Co2B (space group I4/mcm) by HSE12s (remark: doubtful: it relaxed to a cell whose proportions differ from the given one's by over 8%) => net magnetic moment 1.26 μB/atom; vs experiment: saturation moment per atom = 0.507 μB (Al2Cu type, bulk magnetic measurements)
CsPrS2 (space group #166), at 1 GPa by GGA-PBEsol => net magnetic moment 0.50 μB/atom
CsUAuSe3 (space group #63) by r²SCAN => net magnetic moment 0.33 μB/atom
Pt2FeCo (space group #44) by HSE => net magnetic moment 1.58 μB/atom